Relaxed structures from a DFT study of interstitial Pt at the 30° Shockley partial in Si (Fd-3m)

They can include metastable forms and reference structures, such as a clean host or a free molecule. Learned potentials proposed many of the starting structures, and made any amorphous part.

The defect in the dipole's cell (PtSi576), relaxed in r2SCAN:
577
Lattice="20.5541 -18.8822 0.9265 19.5229 18.8822 -0.7957 0 0 15.3992" pbc="T T T"
Si 11.993 9.026 -0.321
Si 27.566 9.828 -0.262
Si 16.501 5.885 -0.152
Si 25.382 6.672 -0.175
Si 25.362 9.021 -0.183
Si 14.234 9.804 -0.205
Si 14.26 12.17 -0.186
Si 16.552 3.53 -0.085
Si 23.229 3.529 -0.069
Si 23.173 5.882 -0.124
Si 18.726 6.665 -0.123
Si 18.708 9.021 -0.139
Si 20.931 9.805 -0.134
Si 20.94 12.161 -0.105
Si 16.502 12.946 -0.116
Si 23.159 12.949 -0.131
Si 23.194 15.305 -0.065
Si 21.021 2.739 -0.045
Si 16.562 15.304 -0.043
Si 18.802 16.103 -0.017
Si 12.38 -0.411 0.14
Si 18.917 -0.399 0.082
Si 14.553 0.389 0.067
Si 21.121 0.385 0.062
Si 12.423 -2.777 0.266
Si 25.761 -2.746 0.25
Si 28.081 -6.672 0.4
Si 10.288 -6.032 0.436
Si 10.284 -3.724 0.437
Si 30.306 -3.468 0.434
Si 30.315 -5.854 0.498
Si 8.047 -6.723 0.557
Pt 32.437 1.492 0.61
Si 5.877 -2.772 0.672
Si 32.593 -2.814 0.796
Si 5.953 -0.392 0.85
Si 3.788 0.409 0.942
Si 39.552 -0.41 1.07
Si 37.362 0.397 1.14
Si 4.064 2.763 1.164
Si 6.332 3.529 1.244
Si 6.376 5.893 1.319
Si 32.804 -0.601 1.501
Si 33.136 3.678 1.485
Si 33.125 5.996 1.46
Si 8.626 6.645 1.518
Si 28.697 6.722 1.614
Si 28.687 9.06 1.636
Si 10.875 9.836 1.577
Si 9.187 -0.623 1.717
Si 10.951 2.693 1.68
Si 30.842 3.005 1.685
Si 13.137 5.878 1.679
Si 26.503 5.898 1.74
Si 15.358 9.026 1.734
Si 13.175 3.515 1.761
Si 26.551 3.545 1.794
Si 19.843 5.879 1.811
Si 15.368 6.664 1.757
Si 22.06 6.663 1.801
Si 22.038 9.015 1.788
Si 17.591 9.805 1.783
Si 24.254 9.799 1.751
Si 24.254 12.148 1.776
Si 17.608 12.164 1.813
Si 19.837 12.951 1.829
Si 28.808 -0.385 1.947
Si 24.483 0.389 1.941
Si 17.681 2.742 1.862
Si 24.353 2.744 1.856
Si 19.898 3.524 1.868
Si 19.888 15.308 1.901
Si 22.113 16.106 1.884
Si 15.598 -0.4 2.041
Si 22.277 -0.401 1.977
Si 11.247 0.368 2.037
Si 17.804 0.389 2.004
Si 17.966 -16.119 2.119
Si 20.191 -15.321 2.082
Si 20.18 -3.535 2.112
Si 15.726 -2.754 2.128
Si 22.398 -2.753 2.117
Si 20.237 -12.963 2.151
Si 22.468 -12.181 2.168
Si 15.825 -12.146 2.202
Si 15.826 -9.799 2.23
Si 22.485 -9.821 2.196
Si 18.041 -9.021 2.193
Si 24.717 -9.044 2.243
Si 18.018 -6.669 2.179
Si 24.706 -6.682 2.221
Si 13.571 -5.904 2.243
Si 20.235 -5.889 2.169
Si 13.528 -3.551 2.192
Si 26.899 -3.535 2.216
Si 11.387 -9.06 2.35
Si 26.936 -5.897 2.298
Si 9.169 -2.882 2.328
Si 29.119 -2.709 2.294
Si 30.859 0.568 2.337
Si 29.2 -9.855 2.401
Si 11.375 -6.723 2.372
Si 31.449 -6.664 2.461
Si 6.942 -5.954 2.501
Si 6.961 -3.616 2.546
Si 33.705 -5.925 2.664
Si 33.75 -3.564 2.734
Si 7.257 0.366 2.698
Si 36.017 -2.785 2.818
Si 2.719 -0.407 2.861
Si 0.529 0.397 2.915
Si 36.31 -0.435 3.063
Si 34.153 0.358 3.199
Si 7.478 2.706 3.151
Si 34.211 2.772 3.338
Si 32.024 6.723 3.423
Si 9.748 3.432 3.536
Si 9.753 5.823 3.477
Si 29.785 6.022 3.55
Si 11.993 9.026 3.531
Si 29.766 3.709 3.621
Si 11.988 6.646 3.577
Si 14.233 9.804 3.65
Si 27.58 9.815 3.587
Si 14.319 2.735 3.727
Si 27.633 2.758 3.732
Si 16.496 5.88 3.698
Si 23.182 5.881 3.724
Si 18.722 6.662 3.727
Si 25.392 6.675 3.673
Si 18.708 9.019 3.71
Si 25.368 9.025 3.666
Si 20.931 9.805 3.715
Si 14.257 12.171 3.676
Si 20.946 12.163 3.742
Si 16.498 12.949 3.741
Si 23.168 12.95 3.716
Si 27.686 0.392 3.85
Si 21.028 2.74 3.802
Si 16.545 3.523 3.766
Si 23.235 3.527 3.778
Si 16.551 15.308 3.82
Si 23.216 15.308 3.78
Si 18.791 16.104 3.841
Si 18.958 -0.397 3.919
Si 25.517 -0.405 3.92
Si 14.44 0.385 3.948
Si 21.163 0.387 3.9
Si 21.278 -16.117 4
Si 23.519 -15.322 4.023
Si 19.058 -2.75 4.027
Si 12.227 -0.428 4.047
Si 16.892 -15.309 4.068
Si 16.915 -12.953 4.113
Si 23.575 -12.963 4.096
Si 19.136 -12.171 4.085
Si 19.146 -9.814 4.115
Si 21.369 -9.034 4.118
Si 21.35 -6.678 4.103
Si 16.904 -5.891 4.105
Si 23.575 -5.9 4.131
Si 16.85 -3.539 4.052
Si 23.524 -3.545 4.065
Si 12.416 -2.774 4.123
Si 25.743 -2.752 4.104
Si 25.817 -12.188 4.161
Si 12.506 -9.828 4.248
Si 25.843 -9.821 4.182
Si 14.713 -9.027 4.166
Si 14.693 -6.678 4.156
Si 28.091 -6.662 4.249
Si 28.083 -9.042 4.298
Si 10.244 -5.911 4.293
Si 30.33 -5.841 4.346
Si 10.225 -3.551 4.3
Si 30.341 -3.452 4.28
Si 8.045 -6.722 4.408
Si 5.918 -2.791 4.513
Si 32.624 -2.733 4.647
Si 6.134 -0.429 4.636
Si 3.927 0.391 4.745
Si 30.94 0.635 4.767
Si 39.504 -0.411 4.964
Si 37.315 0.394 5.038
Si 4.085 2.755 5.004
Si 32.982 -0.408 5.069
Si 6.348 3.52 5.077
Si 6.385 5.888 5.16
Si 33.145 3.625 5.275
Si 33.142 5.961 5.324
Si 30.948 2.876 5.426
Si 8.631 6.645 5.362
Si 10.875 9.84 5.427
Si 10.923 2.68 5.544
Si 13.127 5.866 5.532
Si 28.692 6.727 5.51
Si 28.686 9.064 5.507
Si 13.159 3.499 5.615
Si 26.497 5.9 5.597
Si 15.363 6.654 5.608
Si 22.062 6.662 5.647
Si 15.359 9.015 5.583
Si 22.038 9.014 5.636
Si 17.591 9.8 5.632
Si 24.252 9.797 5.6
Si 24.25 12.146 5.63
Si 28.983 -0.355 5.702
Si 17.686 2.743 5.708
Si 24.337 2.743 5.717
Si 19.901 3.525 5.715
Si 26.53 3.547 5.652
Si 19.846 5.879 5.658
Si 17.614 12.159 5.659
Si 19.843 12.949 5.675
Si 19.897 15.307 5.744
Si 22.125 16.106 5.724
Si 15.634 -0.401 5.846
Si 17.83 0.391 5.824
Si 24.439 0.389 5.839
Si 20.19 -15.318 5.942
Si 22.245 -0.404 5.859
Si 17.965 -16.117 5.971
Si 20.236 -12.96 6.004
Si 22.466 -12.174 6.021
Si 22.487 -9.814 6.047
Si 18.04 -9.023 6.045
Si 18.014 -6.671 6.034
Si 20.231 -5.891 6.022
Si 13.534 -3.554 6.041
Si 20.175 -3.537 5.965
Si 15.732 -2.754 5.969
Si 22.391 -2.756 5.971
Si 11.091 0.349 5.987
Si 15.829 -12.149 6.053
Si 15.824 -9.801 6.082
Si 24.721 -9.034 6.095
Si 24.715 -6.671 6.07
Si 13.576 -5.906 6.085
Si 26.95 -5.88 6.145
Si 26.918 -3.512 6.062
Si 29.155 -2.69 6.132
Si 29.202 -9.855 6.249
Si 11.385 -9.061 6.175
Si 11.378 -6.726 6.172
Si 31.446 -6.658 6.313
Si 9.143 -2.87 6.305
Si 6.935 -5.957 6.355
Si 6.944 -3.62 6.425
Si 33.692 -5.902 6.515
Si 33.73 -3.532 6.59
Si 35.993 -2.766 6.675
Si 2.786 -0.407 6.659
Si 0.596 0.397 6.725
Si 7.093 0.396 6.65
Si 36.156 -0.402 6.943
Si 9.143 -0.619 6.961
Si 7.449 2.725 7.021
Si 33.949 0.423 7.06
Si 34.164 2.786 7.178
Si 9.746 5.829 7.33
Si 32.028 6.725 7.27
Si 9.733 3.441 7.392
Si 29.845 3.56 7.408
Si 29.827 5.918 7.392
Si 11.985 6.647 7.427
Si 11.993 9.026 7.378
Si 27.565 9.828 7.437
Si 16.502 5.883 7.547
Si 25.381 6.671 7.526
Si 25.361 9.021 7.516
Si 14.235 9.802 7.492
Si 14.262 12.168 7.51
Si 27.848 0.419 7.642
Si 14.332 2.735 7.573
Si 27.658 2.766 7.565
Si 16.552 3.528 7.614
Si 23.223 3.529 7.633
Si 23.171 5.882 7.576
Si 18.726 6.664 7.576
Si 18.708 9.02 7.561
Si 20.931 9.804 7.565
Si 20.941 12.161 7.594
Si 16.502 12.949 7.582
Si 23.159 12.949 7.568
Si 23.195 15.305 7.634
Si 25.635 -0.396 7.736
Si 21.017 2.738 7.656
Si 16.56 15.309 7.655
Si 18.803 16.104 7.682
Si 21.297 -16.116 7.844
Si 12.381 -0.411 7.84
Si 18.915 -0.399 7.782
Si 14.553 0.388 7.767
Si 21.118 0.385 7.764
Si 16.867 -15.318 7.911
Si 23.534 -15.324 7.864
Si 23.582 -12.964 7.939
Si 19.132 -12.173 7.938
Si 16.841 -3.537 7.904
Si 23.532 -3.536 7.912
Si 19.049 -2.752 7.879
Si 16.91 -12.959 7.966
Si 25.824 -12.194 8.005
Si 19.146 -9.816 7.965
Si 25.845 -9.825 8.029
Si 14.707 -9.03 8.016
Si 21.37 -9.032 7.969
Si 14.682 -6.68 8.009
Si 21.355 -6.675 7.952
Si 16.894 -5.89 7.957
Si 23.582 -5.894 7.979
Si 12.423 -2.777 7.965
Si 25.758 -2.747 7.95
Si 12.492 -9.811 8.095
Si 28.084 -9.042 8.146
Si 28.088 -6.661 8.1
Si 10.286 -6.029 8.134
Si 10.283 -3.722 8.135
Si 30.329 -3.446 8.138
Si 30.324 -5.838 8.199
Si 8.047 -6.723 8.256
Si 5.878 -2.771 8.37
Si 32.6 -2.719 8.516
Si 5.956 -0.391 8.548
Si 3.794 0.409 8.642
Si 39.559 -0.411 8.767
Si 37.37 0.394 8.825
Si 4.068 2.764 8.865
Si 6.335 3.53 8.944
Si 32.817 -0.377 8.976
Si 6.377 5.894 9.018
Si 33.116 3.617 9.131
Si 33.132 5.955 9.175
Si 8.626 6.646 9.216
Si 28.697 6.725 9.312
Si 28.686 9.063 9.333
Si 10.876 9.836 9.275
Si 9.187 -0.622 9.416
Si 10.951 2.693 9.379
Si 30.908 2.882 9.37
Si 13.137 5.877 9.378
Si 26.504 5.898 9.439
Si 15.36 9.023 9.431
Si 13.175 3.515 9.46
Si 26.549 3.545 9.495
Si 19.842 5.879 9.51
Si 15.369 6.663 9.456
Si 22.058 6.663 9.501
Si 22.037 9.016 9.487
Si 17.591 9.805 9.481
Si 24.252 9.801 9.45
Si 24.254 12.149 9.475
Si 17.609 12.165 9.509
Si 19.838 12.95 9.528
Si 28.834 -0.376 9.65
Si 24.48 0.39 9.643
Si 17.679 2.741 9.563
Si 24.35 2.744 9.556
Si 19.896 3.524 9.569
Si 19.89 15.307 9.599
Si 22.115 16.106 9.582
Si 15.597 -0.4 9.742
Si 22.275 -0.401 9.679
Si 11.248 0.368 9.736
Si 17.803 0.39 9.704
Si 17.97 -16.118 9.805
Si 20.194 -15.32 9.782
Si 20.179 -3.536 9.812
Si 15.726 -2.753 9.828
Si 22.396 -2.754 9.817
Si 20.241 -12.963 9.851
Si 15.822 -12.155 9.905
Si 22.47 -12.179 9.868
Si 15.822 -9.806 9.93
Si 22.487 -9.819 9.896
Si 18.039 -9.025 9.892
Si 24.719 -9.041 9.943
Si 18.016 -6.672 9.879
Si 24.709 -6.679 9.92
Si 13.571 -5.903 9.942
Si 20.234 -5.89 9.869
Si 13.528 -3.55 9.892
Si 26.902 -3.528 9.916
Si 11.384 -9.053 10.045
Si 26.94 -5.891 9.998
Si 9.169 -2.881 10.027
Si 29.126 -2.706 9.994
Si 30.894 0.619 9.969
Si 29.2 -9.854 10.1
Si 11.373 -6.717 10.069
Si 31.45 -6.664 10.157
Si 6.94 -5.951 10.198
Si 6.96 -3.614 10.245
Si 33.703 -5.919 10.35
Si 33.749 -3.558 10.414
Si 7.258 0.366 10.398
Si 36.014 -2.778 10.513
Si 2.724 -0.408 10.558
Si 0.535 0.397 10.61
Si 36.295 -0.423 10.739
Si 34.13 0.38 10.8
Si 7.479 2.706 10.852
Si 34.199 2.764 10.993
Si 32.021 6.737 11.111
Si 9.749 3.432 11.236
Si 9.753 5.823 11.176
Si 29.786 6.03 11.245
Si 11.993 9.025 11.229
Si 29.796 3.719 11.264
Si 11.988 6.646 11.276
Si 14.234 9.804 11.344
Si 27.576 9.823 11.281
Si 14.318 2.735 11.428
Si 27.657 2.771 11.42
Si 16.495 5.881 11.398
Si 23.18 5.882 11.422
Si 18.721 6.663 11.427
Si 25.389 6.677 11.37
Si 18.707 9.02 11.409
Si 25.366 9.027 11.364
Si 20.931 9.806 11.415
Si 14.257 12.17 11.363
Si 20.945 12.163 11.442
Si 16.497 12.949 11.437
Si 23.167 12.951 11.416
Si 27.702 0.402 11.547
Si 21.026 2.74 11.502
Si 16.544 3.524 11.467
Si 23.233 3.528 11.477
Si 16.552 15.308 11.513
Si 23.216 15.308 11.48
Si 18.791 16.103 11.537
Si 18.958 -0.397 11.62
Si 25.529 -0.399 11.616
Si 14.44 0.386 11.649
Si 21.162 0.388 11.6
Si 21.279 -16.117 11.698
Si 23.52 -15.322 11.723
Si 19.058 -2.75 11.727
Si 12.227 -0.428 11.747
Si 16.884 -15.317 11.752
Si 16.918 -12.959 11.811
Si 23.576 -12.964 11.795
Si 19.137 -12.173 11.785
Si 19.145 -9.816 11.814
Si 21.369 -9.034 11.817
Si 21.351 -6.677 11.802
Si 16.904 -5.89 11.805
Si 23.576 -5.899 11.83
Si 16.85 -3.538 11.752
Si 23.525 -3.542 11.764
Si 12.416 -2.773 11.822
Si 25.745 -2.747 11.803
Si 25.818 -12.19 11.86
Si 12.505 -9.818 11.938
Si 25.842 -9.823 11.881
Si 14.714 -9.025 11.864
Si 14.694 -6.677 11.855
Si 28.089 -6.667 11.948
Si 28.082 -9.045 11.997
Si 10.243 -5.907 11.991
Si 30.326 -5.852 12.044
Si 10.224 -3.548 11.999
Si 30.337 -3.467 11.977
Si 8.043 -6.716 12.105
Si 5.918 -2.791 12.213
Si 32.623 -2.769 12.325
Si 6.133 -0.429 12.337
Si 3.925 0.391 12.446
Si 30.949 0.615 12.428
Si 32.988 -0.448 12.66
Si 39.503 -0.411 12.651
Si 37.313 0.391 12.722
Si 4.084 2.754 12.704
Si 6.347 3.518 12.777
Si 33.132 3.646 12.915
Si 6.385 5.886 12.859
Si 33.136 5.975 13.004
Si 30.946 2.868 13.097
Si 8.631 6.643 13.062
Si 10.875 9.836 13.126
Si 10.923 2.68 13.245
Si 13.127 5.867 13.232
Si 28.684 6.747 13.193
Si 28.682 9.078 13.199
Si 13.159 3.5 13.315
Si 26.538 3.55 13.339
Si 26.496 5.904 13.292
Si 15.362 6.657 13.307
Si 22.062 6.663 13.347
Si 15.357 9.019 13.281
Si 22.037 9.015 13.336
Si 17.59 9.801 13.331
Si 24.252 9.798 13.3
Si 24.249 12.146 13.33
Si 28.998 -0.357 13.397
Si 17.686 2.744 13.409
Si 24.343 2.745 13.411
Si 19.902 3.526 13.416
Si 19.845 5.88 13.357
Si 17.612 12.16 13.357
Si 19.841 12.95 13.375
Si 19.896 15.307 13.443
Si 22.123 16.107 13.424
Si 15.633 -0.4 13.546
Si 17.83 0.392 13.524
Si 24.446 0.391 13.536
Si 20.183 -15.32 13.636
Si 22.25 -0.402 13.557
Si 17.956 -16.122 13.663
Si 20.236 -12.962 13.703
Si 15.828 -12.151 13.749
Si 22.465 -12.175 13.72
Si 22.486 -9.815 13.746
Si 18.04 -9.023 13.743
Si 18.015 -6.671 13.733
Si 20.232 -5.891 13.721
Si 13.535 -3.553 13.74
Si 20.177 -3.537 13.664
Si 15.732 -2.753 13.669
Si 22.392 -2.755 13.67
Si 11.09 0.349 13.687
Si 15.825 -9.803 13.78
Si 24.72 -9.036 13.794
Si 24.714 -6.672 13.77
Si 13.577 -5.905 13.784
Si 26.949 -5.883 13.844
Si 26.916 -3.514 13.76
Si 29.153 -2.695 13.825
Si 29.201 -9.857 13.948
Si 11.385 -9.056 13.869
Si 11.378 -6.721 13.87
Si 31.445 -6.664 14.011
Si 9.143 -2.871 14.006
Si 6.935 -5.957 14.055
Si 6.943 -3.62 14.125
Si 33.696 -5.916 14.206
Si 33.743 -3.553 14.266
Si 36.002 -2.772 14.373
Si 2.778 -0.406 14.358
Si 0.585 0.396 14.422
Si 7.092 0.394 14.351
Si 36.185 -0.407 14.642
Si 33.994 0.365 14.602
Si 9.142 -0.62 14.661
Si 7.449 2.724 14.722
Si 34.178 2.801 14.782
Si 32.018 6.736 14.949
Si 9.745 5.828 15.03
Si 9.733 3.441 15.092
Si 29.827 3.6 15.076
Si 29.813 5.947 15.071
Si 11.984 6.647 15.127
Si 27.857 0.427 15.333
Si 14.332 2.735 15.273
Si 27.657 2.773 15.257
Si 25.643 -0.394 15.432
Si 21.288 -16.118 15.541
Si 16.876 -15.325 15.618
Si 23.528 -15.326 15.563
Si 23.579 -12.967 15.639
Si 19.131 -12.175 15.635
Si 16.842 -3.536 15.604
Si 23.534 -3.535 15.611
Si 19.05 -2.751 15.578
Si 16.907 -12.963 15.664
Si 25.822 -12.197 15.705
Si 19.146 -9.816 15.664
Si 25.842 -9.829 15.729
Si 14.709 -9.028 15.714
Si 21.37 -9.033 15.668
Si 14.684 -6.679 15.708
Si 21.356 -6.675 15.651
Si 16.895 -5.889 15.656
Si 23.582 -5.894 15.679
Si 12.492 -9.804 15.79
Si 28.08 -9.05 15.846
